First-principles data

DFT-HSE06 gives a slab cut parallel to the (010) plane of V2O5 (approximately 12 Å thick) an ionisation energy of 7.7 eV. PET-OMAD-S+D3(BJ) (machine-learned potential) gives In4Se3S (space group Cm, #8) (remark: without LO-TO splitting) an ω_max(Γ) of 283 cm⁻¹.